First-principles data

DLPNO-CCSD(T)/CBS//B3LYP-D4 plus ωB97M-V/SMD solvation gives aqueous H2O2 oxidation of the Si-C bond in a Si(OH)3-CH3 cluster representing low-k SiCOH (3 more waters included explicitly, 1 mol dm⁻³ etchant, oxidation proceeds stepwise) (remark: this method missed its lab check) a Gibbs free energy barrier at 25 °C (largest rise from the reactants or any preceding minimum) of 170.5 kJ mol⁻¹ and a decadic logarithm of the Eyring–Polanyi rate per bond in s⁻¹ at 25 °C with etchant at 1 mol dm⁻³ of -17.1.